[HSE06] TaRh2Ni intermetallic (P4/mmm), neutral vacant rhodium site, calculated in a cell of 32 atoms: N(E) within ~0.4 eV of EF = 0.467 states/eV per atom